Calculated properties

[r2SCAN meta-GGA] hexagonal Hf2W2C3Si (space group P6_3/mmc, hexagonal), Nb on the W site, Nb doping level: 8.33%: lattice constant a = 3.172 Å, lattice constant c = 23.40 Å, mean distance from the doped site to its 6 nearest neighbours = 2.238 Å, change in volume per atom = 0.291 %